Simulation summary

the aqueous equilibrium [Mn(H2O)6]²⁺ + C10H12N2O8⁴⁻ ⇌ [Mn(C10H12N2O8)(H2O)]²⁻ + 5 H2O, ligand, in any protonation state: ethylenediaminetetraacetate | LC-ωPBE-D3(BJ)/SMD//B3LYP-D4 with no outer waters (remark: the same calculation in ωB97M-V/SMD missed its lab check; the method's mean absolute error on like measurements is 10.4 log units) | log10 of the binding constant at 25 °C 43.4
T-phase (P4mm) PbTiO3 (001) layer between two grounded Al (001) contacts, 16 cation planes, TiO2/PbO terminated (bottom/top), fcc Al electrodes strained to the film, abrupt monodomain model, P pointing toward the top interface, planes counted from the interface P points away from | r2SCAN+rVV10 (remark: not checked against measurements) | density of states at the Fermi level in cation plane 1 0.47 per eV per cation | density of states at the Fermi level in cation plane 2 0.0081 per eV per cation | density of states at the Fermi level in cation plane 3 0.31 per eV per cation | density of states at the Fermi level in cation plane 4 0.0019 per eV per cation | density of states at the Fermi level in cation plane 5 0.14 per eV per cation | density of states at the Fermi level in cation plane 6 0.00058 per eV per cation
Ta(110) clean surface, reaction Si2H6 → SiH3* + SiH3* (dissociative adsorption), 1.23 nm² supercell | r2SCAN+rVV10 (remark: not checked against measurements; other bonds change too) | reaction energy (from the separated reactants to the product) -5.77 eV
Ta2AlC (No. 194), aluminum-site yttrium | RPBE on r2SCAN geometries (remark: not checked against measurements) | solution energy (against bulk Y and bulk Al) 1.87 eV